a-SiMgBOxNy (Si:Mg:B = 55:25:20, O:N = 45:55) / r²SCAN+rVV10 (remark: a learned potential made the glass) / bond length (mean): 1.770 Å / formation energy per atom: -1.83 eV/atom
amorphous Si41C35H24 at 1.782 g/cm³ / r²SCAN+rVV10 (remark: a learned potential made the glass) / bond length (mean): 1.908 Å / formation energy per atom: 0.147 eV/atom / pressure P: -2.2 GPa
a-SiBBaOxNy (Si:B:Ba = 57:28:15, O:N = 64:36) / r²SCAN+rVV10 (remark: a learned potential made the glass) / bond length (mean): 1.972 Å / formation energy per atom: -2.20 eV/atom